DFT results

| Formula | Case | Theory | Result |
|---|---|---|---|
| gaseous MgI(NH2) | name: amidoiodomagnesium | ωB97M-V//ωB97X-D3(BJ) | E(cation, optimized) − E(cation, neutral geometry) -0.28 eV; anion energy change on optimisation from the neutral molecule's geometry -0.51 eV |
| gaseous SbI3 | name: antimony triiodide | ωB97M-V//ωB97X-D3(BJ) | E(cation, rearranged minimum) − E(cation, neutral geometry) -0.26 eV; anion energy change on optimisation from the neutral molecule's geometry -1.28 eV |